r2SCAN+rVV10 predicts that In2Pa2Se5 (space group Cmce) has an electron occupation of the 4p subshell per selenium atom of 4.3 and a DOS-weighted average of E − E_VBM over occupied Se 4p states of -3.41 eV. r²SCAN predicts that In₂Ni₉Mn (space group P4/mmm) has an electron occupation of the 5p subshell per indium atom of 2.5 and an In 5p-band center vs. E_F (occupied states) of -4.07 eV. r²SCAN predicts that BaZnC₂N₄ (space group Pbca) has an electron occupation of the 5p subshell per barium atom of 6.0, a DOS-weighted average of E − E_VBM over occupied Ba 5p states of -11.42 eV, an electron occupation of the 3d subshell per zinc atom of 9.9, a DOS-weighted average of E − E_VBM over occupied Zn 3d states of -5.22 eV, an electron occupation of the 2p subshell per carbon atom of 1.9 and a DOS-weighted average of E − E_VBM over occupied C 2p states of -4.64 eV. r²SCAN predicts that CaGe₂As₂ (space group P4₂mc) has an electron occupation of the 4s subshell per germanium atom of 1.3, a Ge 4s-band center vs. E_F (occupied states) of -9.82 eV, an electron occupation of the 4p subshell per germanium atom of 2.6, an electron occupation of the 4s subshell per arsenic atom of 1.7, an As 4s-band center vs. E_F (occupied states) of -11.10 eV and an electron occupation of the 4p subshell per arsenic atom of 4.0. r²SCAN predicts that In₅PdY (space group P4/mmm) has an electron occupation of the 5p subshell per indium atom of 2.0 and an In 5p-band center vs. E_F (occupied states) of -3.44 eV. r²SCAN gives Pb5V3O12F (space group P63/m) an electron occupation of the 2p subshell per oxygen atom of 4.8, a DOS-weighted average of E − E_VBM over occupied O 2p states of -2.42 eV, an electron occupation of the 2p subshell per fluorine atom of 5.6 and a DOS-weighted average of E − E_VBM over occupied F 2p states of -2.90 eV. r2SCAN+U predicts that 4H-MnBaO₃ (space group P6₃/mmc) has an electron occupation of the 5p subshell per barium atom of 5.9, a DOS-weighted average of E − E_VBM over occupied Ba 5p states of -10.21 eV, an electron occupation of the 3d subshell per manganese atom of 4.8, a DOS-weighted average of E − E_VBM over occupied Mn 3d states of -3.73 eV, an electron occupation of the 2p subshell per oxygen atom of 5.1 and a DOS-weighted average of E − E_VBM over occupied O 2p states of -2.18 eV. r²SCAN predicts that Fe₃Mn₂V₄ (space group P3̄m1) has an electron occupation of the 3d subshell per vanadium atom of 3.9, a V 3d-band center vs. E_F (occupied states) of -2.29 eV, an electron occupation of the 3d subshell per manganese atom of 5.8, a Mn 3d-band center vs. E_F (occupied states) of -2.69 eV, an electron occupation of the 3d subshell per iron atom of 6.7 and a Fe 3d-band center vs. E_F (occupied states) of -3.06 eV. r²SCAN gives Ga₂Mg₂Ca (space group C2/m) an electron occupation of the 4s subshell per gallium atom of 1.3, a Ga 4s-band center vs. E_F (occupied states) of -6.52 eV, an electron occupation of the 4p subshell per gallium atom of 3.2 and a Ga 4p-band center vs. E_F (occupied states) of -2.47 eV. r²SCAN gives Ce2Pa2O7 (space group Fd-3m) an electron occupation of the 5d subshell per cerium atom of 1.1, a DOS-weighted average of E − E_VBM over occupied Ce 5d states of -5.70 eV, an electron occupation of the 4f subshell per cerium atom of 1.2, a DOS-weighted average of E − E_VBM over occupied Ce 4f states of -0.67 eV, an electron occupation of the 6d subshell per protactinium atom of 1.7 and a DOS-weighted average of E − E_VBM over occupied Pa 6d states of -5.49 eV. r²SCAN predicts that Hf₄N₃ (space group R3m) has an electron occupation of the 5d subshell per hafnium atom of 2.6, a Hf 5d-band center vs. E_F (occupied states) of -3.35 eV, an electron occupation of the 2p subshell per nitrogen atom of 4.1 and a N 2p-band center vs. E_F (occupied states) of -5.49 eV. r²SCAN gives MgTi2Ir2CuAl2 (space group P-4m2) an electron occupation of the 3d subshell per titanium atom of 3.0, a Ti 3d-band center vs. E_F (occupied states) of -2.08 eV, an electron occupation of the 5d subshell per iridium atom of 8.1, an Ir 5d-band center vs. E_F (occupied states) of -3.21 eV, an electron occupation of the 3d subshell per copper atom of 9.7 and a Cu 3d-band center vs. E_F (occupied states) of -3.35 eV. r2SCAN+rVV10 predicts that CH3N5OZn (space group Pbcm) has an electron occupation of the 2p subshell per nitrogen atom of 3.6, a DOS-weighted average of E − E_VBM over occupied N 2p states of -5.06 eV, an electron occupation of the 1s subshell per hydrogen atom of 0.4 and a DOS-weighted average of E − E_VBM over occupied H 1s states of -7.69 eV. r2SCAN+rVV10 predicts that GaKPo₂ (space group I4/mcm) has an electron occupation of the 6p subshell per polonium atom of 4.5 and a DOS-weighted average of E − E_VBM over occupied Po 6p states of -1.72 eV. r2SCAN+rVV10 predicts that VTaTl₆S₈ (space group P4̄3m) has an electron occupation of the 6s subshell per thallium atom of 1.8, a DOS-weighted average of E − E_VBM over occupied Tl 6s states of -3.57 eV, an electron occupation of the 6p subshell per thallium atom of 1.0, an electron occupation of the 5d subshell per tantalum atom of 3.6, an electron occupation of the 3d subshell per vanadium atom of 3.7 and a DOS-weighted average of E − E_VBM over occupied V 3d states of -1.72 eV. r²SCAN predicts that Ni₁₆Sc₆Si₇ (space group Fm3̄m) has an electron occupation of the 3d subshell per scandium atom of 1.9, a Sc 3d-band center vs. E_F (occupied states) of -2.32 eV, an electron occupation of the 3d subshell per nickel atom of 8.9, a Ni 3d-band center vs. E_F (occupied states) of -2.27 eV, an electron occupation of the 3p subshell per silicon atom of 3.3 and a Si 3p-band center vs. E_F (occupied states) of -4.24 eV.